{"compound": "CoTe (cobalt(II) telluride)", "space_group": "P6_3/mmc", "system": "(10-10) facet, d_slab = 13.3 Å", "method": "DFT-PBEsol", "average distance from each atom to its closest neighbor [Å]": 2.522, "slab thickness between the outermost nuclei [Å]": 12.04, "minimum atomic pair distance r_min [Å]": 2.468}